Compound	Space group	System	Method	Remark	Result
Rh(acac)3 on the O-covered Rh(211) surface (O coverage 5.6 nm⁻²)	-	1.78 nm² cell, acac: acetylacetonate	rev-vdW-DF2	-	net adsorbate charge (Bader partitioning of the electron density) 0.29 e; change in work function due to adsorption -1.29 eV; harmonic ν_max of the adsorbate 3118 cm^-1
gas-phase protolysis Ru(C2H5)Cp(CO)2 + HBr → RuCpBr(CO)2 + C2H6	-	-	transition-state theory with Eckart tunneling on ωB97M-V//ωB97X-D3(BJ)	this method missed its lab check on rates	log10 k_HPL at 100 °C (k in cm³/molecule/s) -22.5; log10 k_HPL at 200 °C (k in cm³/molecule/s) -20.7; log10 k_HPL at 300 °C (k in cm³/molecule/s) -19.5; log10 k_HPL at 400 °C (k in cm³/molecule/s) -18.6
MoO2BrF + HF → MoO2F2 + HBr (gas-phase protonolysis)	-	-	transition-state theory with Eckart tunneling on ωB97M-V//ωB97X-D3(BJ)	this method missed its lab check on rates	log10 k_HPL at 100 °C (k in cm³/molecule/s) -19.4; log10 k_HPL at 200 °C (k in cm³/molecule/s) -18.1; log10 k_HPL at 300 °C (k in cm³/molecule/s) -17.2; log10 k_HPL at 400 °C (k in cm³/molecule/s) -16.5
HZO (HfZrO4)	P-1	substitutional Re impurity at the Hf site (Re(Hf)), an ordered alloy	HSE06 hybrid DFT	-	nearest-neighbor Re-O distance (charge state 0) 1.95 angstrom; magnitude of the Re displacement from its lattice site for defect charge 0 0.24 angstrom; nearest-neighbor Re-O distance (charge state -1) 2.00 angstrom; magnitude of the Re displacement from its lattice site for defect charge -1 0.23 angstrom; nearest-neighbor Re-O distance (charge state -3) 2.03 angstrom; magnitude of the Re displacement from its lattice site for defect charge -3 0.65 angstrom
Pd diffusion along the Σ7 (21-30)[0001] symmetric tilt grain boundary in hcp Ru	-	-	RPBE	the same calculation in r2SCAN missed its lab check	energy of substitutional Pd relative to the lowest-energy Pd configuration there 0.00 eV; energy of substitutional Pd paired with an Ru-site vacancy, relative to the lowest-energy Pd state there 1.08 eV; relative stability of the Pd interstitial/interstitialcy (energy above the lowest-energy Pd state there) 1.24 eV
cluster of 6 Ti atoms on the bare monoclinic HfO2(-111) surface	-	lowest heaped or upright form	r2SCAN+rVV10	-	minimum intra-cluster Ti-Ti bond length 2.40 angstrom; distance to the nearest surface O atom 2.01 angstrom; net atomic charge summed over the cluster, Bader method 2.57 e; cluster net spin magnetic moment from Hirshfeld analysis 1.5 μB; energy to detach the cluster from the support with its shape held frozen (positive if bound) 12.09 eV
amorphous Ga-Zn-O with Ga:Zn = 5:1	-	O atom (neighbours Ga at 1.83 Å (which has 4 O), Ga at 1.88 Å (4 O), Ga at 1.99 Å (6 O); 2.36 Å from the defect) at interstitial H (charge -1; as H on metal; nearest metals Zn at 1.6 Å, Ga at 1.7 Å, Ga at 3.0 Å, Ga at 3.1 Å and Ga at 3.6 Å)	LAK on r2SCAN geometries	such values missed their lab check; a learned potential made the glass; usually not the lowest form at this charge	¹⁷O QCC (C_Q) 6.08 MHz; quadrupole asymmetry parameter η 0.50
rhombohedral LaAlO3	R-3c	Mg on Al's site, net spin 2 μB at charge +1 and 1 μB at charge 0	HISS	from an extrapolated curve; such values missed their lab check	lattice relaxation energy in charge state +1, starting from the relaxed structure of charge state 0 1.09 eV; S (q = +1, from the q = 0 geometry) 30